compound, system, theory, remark, Arrhenius activation energy for desorption of the gaseous product at 250 °C [eV], log10 k_des (k_des in s⁻¹) for the gaseous product at 250 °C
amorphous SiO₂ with 4.1 OH/nm², "reaction OH* + triazole → C2H2N3* + H2O (triazole = 1,2,4-triazole), A = 1.45 nm², P = 10 Pa", transition-state theory on rev-vdW-DF2//r²SCAN+rVV10, not checked against measurements; one patch of a glass that a learned potential made; the slab has a lower form, 0.60, 9.5
amorphous Si3N4 with 4.3 NH2 and 4.3 NH per nm², "reaction N-H* + Ru(EtCp)2 → N-Ru(EtCp)* + EtCpH (Ru(EtCp)2 = bis(ethylcyclopentadienyl)ruthenium) at a full inhibitor layer of butylamine (bound by BuNH2 → C4H11N*; 1.7 per nm²), 1.16 nm² cell, gas at 10 Pa", transition-state theory on ωB97M-V//r²SCAN+rVV10, not checked against measurements; its edge-sharing tetrahedra may be unusually reactive; one patch of a glass that a learned potential made; the slab has a lower form; with estimated vibrations, 0.60, 12.6